Calculated properties

According to DFT (r2SCAN), Sr3(SeO3)2Cl2 (space group C2) has a total magnetic moment per atom of 0.00 μB/atom. According to DFT (r2SCAN), Zr4Co2In4Pb (space group P2/m, #10) has a total magnetic moment per atom of 0.00 μB/atom. At the r²SCAN+rVV10 level, CaMnC (space group P4/nmm, #129) shows a total magnetic moment per atom of 0.00 μB/atom. According to r²SCAN+rVV10, BaCdS2 (space group Pmc21, #26) has a total magnetic moment per atom of 0.00 μB/atom. At the hybrid DFT (HSE06) level, NbMoO4 (space group Cmmm, #65) shows a total magnetic moment per atom of 0.00 μB/atom. According to r²SCAN+U+rVV10, Cs3CoCl5 (space group Pnma, #62) (remark: the magnetic order is undecided) has a total magnetic moment per atom of 0.00 μB/atom. At the r²SCAN+U level, Mn2GeO4 (space group Pbam) shows a total magnetic moment per atom of 0.00 μB/atom. According to r²SCAN+rVV10, KNbWO6 (space group Ima2, #46) has a total magnetic moment per atom of 0.00 μB/atom. According to DFT (r2SCAN), BeGeN2 (space group Pna21, #33) has a total magnetic moment per atom of 0.00 μB/atom. According to r²SCAN+rVV10, Lu2Se2S (space group Fddd) has a total magnetic moment per atom of 0.00 μB/atom. At the r²SCAN+rVV10 level, Cs2AgNbS4 (space group Fddd, #70) shows a total magnetic moment per atom of 0.00 μB/atom. According to DFT (r2SCAN), CaMg7Si8O24 (space group P1, #1) has a total magnetic moment per atom of 0.00 μB/atom. According to DFT (r2SCAN), Hf4NbC5 (space group R-3m, #166) has a total magnetic moment per atom of 0.00 μB/atom. At the r²SCAN+rVV10 level, CaCdZn2Te4 (space group I-42m) shows a total magnetic moment per atom of 0.00 μB/atom. According to DFT (r2SCAN), VMoF6 (space group C2/m, #12) (remark: the magnetic order is undecided) has a total magnetic moment per atom of 0.00 μB/atom. At the r²SCAN+rVV10 level, CoSn3 (space group Cmce, #64) shows a total magnetic moment per atom of 0.00 μB/atom. According to DFT (r2SCAN), CdSnGeAsP (space group P1, #1) has a total magnetic moment per atom of 0.00 μB/atom. At the DFT (r2SCAN) level, Zn2SeS (space group P-4m2, #115) shows a total magnetic moment per atom of 0.00 μB/atom. At the r²SCAN+rVV10 level, BaZn(CO3)2 (space group R-3, #148) shows a total magnetic moment per atom of 0.00 μB/atom. According to r²SCAN+rVV10, NaCaP (space group F-43m) has a total magnetic moment per atom of 0.00 μB/atom. According to DFT (r2SCAN), B20 CoGe (space group P213) (remark: the magnetic order is undecided) has a total magnetic moment per atom of 0.00 μB/atom. According to r²SCANh, B1 strontia has a total magnetic moment per atom of 0.00 μB/atom. At the DFT (r2SCAN) level, La2Rh3Ga (space group R-3m, #166) shows a total magnetic moment per atom of 0.00 μB/atom. According to DFT (r2SCAN), Ti5Ga3 (space group I4/mcm, #140) has a total magnetic moment per atom of 0.51 μB/atom. At the DFT (r2SCAN) level, Co3Ga2Sn2 (space group Immm, #71) shows a total magnetic moment per atom of 0.23 μB/atom. At the r²SCAN+rVV10 level, zinc blende cadmium selenide (space group F-43m, #216) shows a total magnetic moment per atom of 0.00 μB/atom. At the r²SCAN+U+rVV10 level, Co(NO3)2·2H2O (space group P21/c, #14) shows a total magnetic moment per atom of 0.00 μB/atom. At the DFT (r2SCAN) level, β-NaFeO2-type lithium indium sulfide shows a total magnetic moment per atom of 0.00 μB/atom. According to DFT (r2SCAN), ReO3-type scandium trifluoride has a total magnetic moment per atom of 0.00 μB/atom. At the DFT (r2SCAN) level, Ba4SrO5 (space group I4/m) shows a total magnetic moment per atom of 0.00 μB/atom. According to DFT (r2SCAN), Er2Co2Al (space group Immm, #71) (remark: 4f moments left out) has a total magnetic moment per atom of 0.00 μB/atom. At the DFT (r2SCAN) level, CaNi2SiAs (space group I4mm, #107) shows a total magnetic moment per atom of 0.00 μB/atom.